At the PBE0-D3(BJ) level, the gas-phase reaction GeCl3(acac) → GeCl3 + acac (acac: acetylacetonato) (remark: not checked against measurements) shows an enthalpy of bond dissociation at 298 K of 277.8 kJ mol⁻¹ and a reaction entropy at 298 K and 1 bar of 210 J/(mol K).
According to HSE06 (relaxed in HSE06), amorphous indium gallium zinc oxide (In:Ga:Zn = 1:3:6 in atomic ratio) with interstitial oxygen (at a site where it rests at charge 0 as a peroxide ion, with O bonded to Ga at 1.94 Å, Ga at 1.97 Å, Zn at 2.35 Å, and O bonded to Zn at 2.06 Å, Zn at 2.32 Å, Zn at 2.49 Å, Fermi level at the conduction band minimum, against ½O2) (remark: a learned potential made the glass; not checked against measurements, and a related check on crystals missed; one site in one model) has an energy required to form the defect in charge state 0 of 1.18 eV and an energy required to form the defect in charge state -2 of -1.73 eV.